DFT results

optB86b-vdW on r2SCAN geometries run on HfC in Fm3̄m, chromium incorporated on the hafnium sublattice (remark: not checked against measurements) finished: solution energy (against bulk Cr and bulk Hf) = 3.47 eV
RPBE//rev-vdW-DF2 run on elementary step Al(N(CH₃)₂)Cl₂* → Cl* + Al(N(CH₃)₂)Cl* on the Al termination of Ni₂Al₃(101̄1) (remark: this method puts whole depositions too far uphill) finished: reaction energy (each species adsorbed separately) = -0.05 eV
r2SCAN+rVV10 run on amorphous HfO₂ with 6.7 F atoms/nm², Xe atom (no bond to the surface) of reacted XeF2 (split into Xe (with no bond to the surface) and 2 × F (on Hf)), at a coverage of 0.84/nm² (remark: one small patch, and a learned potential made the glass; the surface is metastable, as it has a lower form; other products may be lower) finished: height above the adsorbate-free surface's top heavy atom = 0.0 Å
optB88-vdW//rev-vdW-DF2 run on Si-terminated HfSi(210) (lattice constants b < c < a) with adsorbed CH₃CH₂C (remark: the same calculation in rev-vdW-DF2 missed its lab check) finished: formation energy (against CH4(g) and H2(g)) = 2.12 eV
PBEsol on HSE06 geometries run on β-Ga₂O₃ in C2/m, rhenium incorporated on the gallium sublattice, charge +2, spin 1, on the Ga site with 6 O at a mean 2.00 Å, about C1 symmetry, nucleus: Ga with 6 O at 1.90 to 2.19 Å, 3.18 Å from the atom with the most spin finished: quadrupole coupling eQVzz/h of ⁶⁹Ga = 12.7 MHz, net spin on the atom (in its Voronoi cell) = 0.012 electrons
ωB97M-V/SMD//B3LYP-D4 run on the aqueous cleavage of the Si-O bond of Si(OH)3-OSi(CH3)3 (a cluster model of a silylated oxide or low-k film) by water (helped by H3PO4), 3 further explicit waters, etchant at 1 mol/L, associative path (remark: this method missed its lab check) finished: Gibbs energy of the reactant complex relative to the separated reactants (25 °C) = 19.2 kJ/mol, Gibbs energy of the first transition state relative to the separated reactants (Si-O forms and H transfer, 25 °C) = 76.2 kJ/mol, Gibbs energy of the first intermediate relative to the separated reactants (adduct, 25 °C) = 68.3 kJ/mol, Gibbs energy of the second transition state relative to the separated reactants (2 H transfers, 25 °C) = 82.2 kJ/mol, Gibbs energy of the second intermediate relative to the separated reactants (adduct, 25 °C) = 81.0 kJ/mol, Gibbs energy of the product complex relative to the separated reactants (25 °C) = 36.1 kJ/mol
non-spin-polarized r2SCAN+rVV10//rev-vdW-DF2 run on reaction CH₂CNH* → CH₂CN* + H* on CoSi₂(110) (remark: the same calculation in rev-vdW-DF2 missed its lab check; these minima needn't be the lowest) finished: forward barrier from the local minimum just before the transition state = 1.343 eV, reverse barrier from the local minimum just after the transition state = 0.272 eV
HSE06+D3(BJ) run on O vacancy in the near-interface region of amorphous HfO₂ on a single WS₂ layer, distance to interface 2 = 4.3 Å, in a-HfO₂, Hf coordination number 4 (remark: one site in one model) finished: net spin moment (charge state +2) = 0.00 μB, shortest distance across the vacancy, Hf-Hf (charge state +2) = 3.41 Å
HSE06 on r2SCAN geometries run on a-GaZnO (Ga:Zn = 2:1), O atom (bonded to 2 Ga and 1 Zn; 3.76 Å from the defect) at interstitial H (charge -1; as H on metal; nearest metals Ga at 1.7 Å, Ga at 1.8 Å, Zn at 2.7 Å, Zn at 3.0 Å and Ga at 3.1 Å) (remark: such values missed their lab check; a learned potential made the glass; usually not the lowest form at this charge) finished: quadrupole coupling C_Q of ¹⁷O = 5.37 MHz
DFT-PBEsol run on ZrSi₂ in Cmcm, substitutional N (N_Si) in the off-centre configuration, Si 4c site with nearest-neighbor Si at 2.39 Å (remark: not checked against measurements; only metastable, as the same atoms are lower as a pair) finished: formation energy relative to that of N's most stable site (extreme Zr-rich limit, where a native defect costs no energy) = 0.09 eV, formation energy relative to that of N's most stable site (extreme Si-rich limit, where a native defect costs no energy) = 2.46 eV
r2SCAN on r2SCAN+rVV10 geometries run on substrate-free Hf₀.₅Zr₀.₅O₂ film with a thickness of 6 cation layers, cut parallel to the (100) plane of the polar Pca21 crystal, c-axis polar, Hf and Zr planes alternating, (1×2) cell, no adsorbates, 1 Mg substituted for Hf and 1 O vacancy in each 51 Å² cell, dopants in the cation layer just below the surface at the face of lower vacuum level before doping (remark: not checked against measurements) finished: solution energy (taking up rock-salt MgO and giving off monoclinic HfO2) = 0.888 eV per Mg, change on doping in the vacuum-level step (face with the higher vacuum level before doping minus face with the lower vacuum level before doping) = -0.26 eV
r2SCAN+rVV10 on rev-vdW-DF2 geometries run on bare Nb(110) substrate, ordered monolayer of the phosphonic acid C18H39O3P (R-PO(OH)2 → RPO3H* + ½ H2, R = octadecyl) (remark: not checked against measurements; a small difference, which magnifies errors) finished: reaction energy per added molecule (on going from 3.72 to 4.34 per nm², negative if favourable) = -4.2 eV, reaction energy per added molecule (on going from 4.34 to 5.21 per nm², negative if favourable) = -4.8 eV
B2GP-PLYP-D3(BJ)//ωB97X-D3(BJ) run on the gas-phase dissociative electron attachment e⁻ + CrCp(NH2) → CrCp + NH2⁻ (remark: not checked against measurements) finished: thermochemical threshold energy at 0 K = 3.00 eV
rev-vdW-DF2 run on Hf(NH2)Cp adsorbed on Hf/N-terminated HfN(100) finished: shortest bond from adsorbate Hf to surface N = 2.11 Å, shortest bond from adsorbate Hf to surface Hf = 3.14 Å, shortest bond from adsorbate C to surface Hf = 2.79 Å, shortest bond from adsorbate N to surface Hf = 2.29 Å, longest Hf-C bond length within the adsorbate = 2.55 Å, longest C-C bond length within the adsorbate = 1.44 Å
RPBE//rev-vdW-DF2 run on CH₃OH adsorbed on Mo(321) with an I precoverage of 5.4 nm⁻², slab area 1.11 × 10⁻¹⁴ cm² per cell (remark: the same calculation in rev-vdW-DF2 missed its lab check on clean surfaces) finished: adsorption energy (negative if bound) = 0.42 eV, change in adsorption energy from the clean surface (positive if weaker) = 0.87 eV
PBE0-D3(BJ)/SMD//B3LYP-D4 run on the aqueous cleavage of the Si-O bond of Si(OH)3-OSi(OH)F2 (a cluster model of SiO2) by HF2⁻, 3 further explicit waters, etchant at 1 mol/L, associative path (remark: this method missed its lab check) finished: Gibbs energy of the reactant complex relative to the separated reactants (25 °C) = -14.6 kJ/mol, Gibbs energy of the intermediate relative to the separated reactants (adduct, 25 °C) = 5.6 kJ/mol
DFT-r2SCAN run on amorphous InGaZnO_x (In/Ga/Zn molar ratio 1/3/2), Ga atom (bonded to 4 O at 1.82 to 1.89 Å) (the higher in coupling of 2 such), non-defective cell, melt-quench realization 8 (remark: such values missed their lab check; a learned potential made the glass) finished: quadrupole coupling C_Q of ⁷¹Ga = 14.9 MHz, field-gradient asymmetry η = 0.64
B3LYP-D4/C-PCM with no outer waters run on aqueous [WO3(C2H3NO2)]²⁻, distorted trigonal bipyramidal, singlet, ligand bound by 1 O on N and 1 carbonyl O; ligand, in any protonation state: acetohydroxamate finished: zero-point energy = 167.5 kJ/mol, coordination number of W = 5
r2SCAN+rVV10 run on amorphous hydrogenated carbon (a-C:H) containing 36 at.% hydrogen (C₉₆H₅₄ model), reaction C=C + HBr → C(Br)-CH of one molecule with one C=C bond, at one 1.35 Å bond picked for a low transition state, with the attacked C bonded to 1 H and 2 C, and the double bond's other C to 1 H and 2 C at angles of 118° and 125° to the bond (remark: this method missed its lab check on reaction energies; the glass is a bond-switching model) finished: reaction energy (from the free gas and the empty glass, negative if favourable) = -0.24 eV
LAK on r2SCAN geometries run on amorphous InGaZnO_x (In/Ga/Zn molar ratio 3/1/1), Ga atom (bonded to 4 O; 3.25 Å from the defect) at an O vacancy holding one H (charge +1; as H on metal; the missing O was bonded to 3 In; nearest metals In at 2.0 Å, In at 2.1 Å, In at 2.3 Å, Zn at 2.8 Å and Ga at 3.3 Å) (remark: such values missed their lab check; a learned potential made the glass; includes a lasting rearrangement of the glass) finished: quadrupole coupling C_Q of ⁷¹Ga = -17.3 MHz
DFT-r2SCAN run on Si dangling bond (backed by two Si and one O) with added H near the interface of SiO2 on Si0.75Ge0.25(001) strained to Si, 0.8 Å deep in Si₀.₇₅Ge₀.₂₅, measured from interface 2 (remark: one site in one model; a lower structure may be missing; the same calculation in HSE06 missed its lab check) finished: passivation reaction energy (negative if exothermic) exchanging atoms with H2 molecules (Fermi level at mid-gap of Si0.75Ge0.25) = -1.03 eV
r2SCAN+rVV10 run on ZnF₂(110) with one added ZnF₂ unit, reaction Zn(PMe3)* + 2 F* → ZnF2(PMe3)(g) at the added Zn atom (originally bonded to 5 F), periodic surface cell, 1.65 nm² in area (remark: not checked against measurements; a state may be metastable) finished: desorption energy of the etch product = 3.43 eV
LAK on r2SCAN geometries run on amorphous InGaZnO_x (In/Ga/Zn molar ratio 2/3/1), Ga atom (bonded to 4 O; 2.50 Å from the defect) at interstitial H (charge -1; as a hydroxyl; nearest metals Ga at 2.5 Å, In at 2.7 Å, In at 2.8 Å, In at 3.0 Å and Ga at 3.0 Å) (remark: such values missed their lab check; a learned potential made the glass; it may ionize in a larger cell; metals trap two of the electrons, and in HSE06 such forms are almost never as stable as charge +1) finished: quadrupole coupling C_Q of ⁷¹Ga = -23.2 MHz
DFT-HSE06 run on O vacancy with added Cl near the interface of nitrided SiO2 on the polar faces of 4H-SiC, depth 0.9 Å in the nitrided amorphous SiO₂ from interface 1 with the Si-face (0001) 4H-SiC (remark: one site in one model; not checked against measurements) finished: binding energy (positive if bound) relative to a free Cl atom (charge +1 before and after) = 4.55 eV, binding energy (positive if bound) relative to a free Cl atom (charge 0 before and after) = 1.88 eV, binding energy (positive if bound) relative to a free Cl atom (Fermi level at the VBM of 4H-SiC) = 4.09 eV, binding energy (positive if bound) relative to a free Cl atom (Fermi level at mid-gap of 4H-SiC) = 3.01 eV, binding energy (positive if bound) relative to a free Cl atom (Fermi level at the CBM of 4H-SiC) = 1.89 eV
DFT-HSE06 run on missing N atom near the interface of a Si₃N₄ film on Si(001), 0.5 Å into the Si from interface 2, total charge +1, reaction: among the atoms of the N vacancy + H2, a step that breaks Si-Si and H-H and forms Si-H, Si-H and Si-H (remark: one path at one site in one model; a more direct path may be much lower; not checked against measurements) finished: forward barrier = 0.39 eV, reverse barrier = 1.46 eV
DD-r2SCAN run on cubic Sc₂O₃, magnesium incorporated on the scandium sublattice paired with a vacant oxygen site, lowest formation energy configuration for each q (remark: the supercell may bias an open shell's anisotropy; not checked against measurements) finished: slope of the formation energy with tensile biaxial strain in the (001) plane (charge 0, minimum over orientations) = 13 meV/%, slope of the formation energy with tensile biaxial strain in the (001) plane (charge 0, maximum over orientations) = 29 meV/%, slope of the formation energy with tensile strain under uniaxial stress along [110] (charge 0, minimum over orientations) = -8 meV/%, slope of the formation energy with tensile strain under uniaxial stress along [110] (charge 0, maximum over orientations) = 24 meV/%
ωB97X-D3(BJ) run on ligand redistribution Al(CH₃)₂Cl(g) + SiF₄(g) → Al(CH₃)ClF(g) + SiF₃CH₃(g) finished: Al-C distance (reacting bond in the first reactant) = 1.94 Å, Al-C Mayer bond order (reacting bond in the first reactant) = 1.10, Hirshfeld charge on the Al in the first reactant = 0.58 e, Si-F distance (reacting bond in the second reactant) = 1.57 Å, Si-F Mayer bond order (reacting bond in the second reactant) = 1.20, Hirshfeld charge on the Si in the second reactant = 0.69 e
HSE06-D3(BJ)//r2SCAN+rVV10 run on Ge(100)(2×1) with two H atoms per dimer (one on each Ge), etch step (*Ge)2(*GeH)Ge(OCH3) + HCl(g) → (*Ge)2GeCl(OCH3) + *GeH2 (HCl breaking the Ge-Ge dimer bond), simulation box with 1.28 nm² in-plane area (remark: r2SCAN+rVV10 missed its lab check on barriers; a proton is already shared or passed in the adsorbed state) finished: activation barrier (from the adsorbed state) = 1.65 eV
LAK on r2SCAN geometries run on a-GaZnO (Ga:Zn = 1:5), O atom (bonded to 4 Zn; 2.87 Å from the defect) at an O vacancy holding one H (charge -1; as H on metal; the missing O was bonded to 2 Ga and 1 Zn; nearest metals Ga at 1.6 Å, Zn at 2.0 Å, Ga at 2.9 Å, Zn at 3.0 Å and Zn at 3.3 Å) (remark: such values missed their lab check; a learned potential made the glass; metals trap two of the electrons, and in HSE06 such forms are almost never as stable as charge +1) finished: quadrupole coupling C_Q of ¹⁷O = 2.43 MHz
RPBE on rescaled r2SCAN geometries run on NiSi₂ in Fm3̄m, interstitial helium, He(g) → He at the minimum-energy site, neighbors: 8 Si, 6 Ni (remark: not checked against measurements) finished: solution energy (without zero-point energy) = 1.78 eV, solution energy (with zero-point energy from r2SCAN) = 1.90 eV
DFT-r2SCAN run on monoclinic ZrO₂ in P2₁/c, carbon incorporated on the oxygen sublattice paired with carbon incorporated on the oxygen sublattice, charge +1, at a 3-fold site of O, C1 symmetry, local vibrational mode: the only one, mainly a stretch of C-C (remark: its lab check passed, but had no case like this) finished: harmonic wavenumber = 1651 cm-1, harmonic wavenumber (¹³C in place of ¹²C at both of the defect's C) = 1586 cm-1
RPBE on r2SCAN geometries run on TiSi2 in Cmcm, Rh on Si's site, the lowest of the inequivalent sites, rich limits set by the pure elements or spontaneous vacancies, ignoring other compounds (remark: not checked against measurements) finished: solution energy (Ti-rich, Rh from bulk Rh) = -1.52 eV, solution energy (Si-rich, Rh from bulk Rh) = -0.83 eV